DFT results

compound  system  functional  remark  energy of the segregated solute minus that at its most stable site in bulk Ir [eV]
O diffusing along the Ir(111)/TiN(111) CSL interface (Ti termination)  coincidence-site match of 16:13 surface cells, θ = 13.9°, TiN strain 0.8%, 0.8%  RPBE  the same calculation in r2SCAN missed its lab check; an idealized interface; metastable, as the host can rebuild around the defect  -2.91
Th diffusion along the Σ5 (001) twist grain boundary in fcc Ir  -  r²SCAN  this method missed its lab check  -3.64
Ti diffusion along the Ir(111)/O-terminated α-quartz SiO₂(0001) coincidence interface  coincidence-site match of 13:4 surface cells, θ = 13.9°, SiO₂ strain -0.4%, -0.4%  GGA-PBEsol  the same calculation in r2SCAN missed its lab check; an idealized interface  -2.51